Calculated properties

1. SrCd2Au2Al2 (R-3m): PET-OMat-S (machine-learned potential) E_f -0.40 eV per atom
2. RbLiRhF6 (P312): DFT-PBEsol E_f -2.20 eV per atom
3. triclinic InCuSeS (P1), 58% unlike-species pairs, P1 ordering: DFT-PBEsol E_f -0.43 eV per atom
4. cubic Cs3SO4H (P-43m): DFT (r2SCAN) E_f -1.63 eV per atom
5. C5H5NO3 (P-1): r²SCAN+D3(BJ) E_f -0.40 eV per atom
6. orthorhombic PdSiTe (Pca21): PET-MAD-S 1.6 (machine-learned potential) E_f -0.28 eV per atom
7. Ca2CoWO6 (Fm-3m): DFT-PBEsol (remark: doubtful: the cell isn't fully relaxed) E_f -2.31 eV per atom
8. IrPtNi3Al5 (P4mm): BEEF-vdW E_f -0.77 eV per atom
9. Hf3W2Se9Te (P3m1): rVV10 E_f -0.77 eV per atom
10. tetragonal Zn2PdY3 (P4/mmm): DFT-PBEsol E_f -0.54 eV per atom
11. monoclinic SnIrS4 (P2/m): MACE-MPA-0 (machine-learned potential) (remark: doubtful: it includes the strain energy of another functional's geometry) E_f -0.33 eV per atom
12. tetragonal PdZn2Au (P4/mmm): TM E_f -0.39 eV per atom